We ran PET-MAD-S 1.6 (machine-learned potential) on K3W4O12 in Im-3m, no. 229 (uniaxial strain ∥ [001]: -2%) and found that its energy relative to the unstrained cell is 6.332 meV/atom and its uniaxial stress, positive in tension is -8.415 GPa.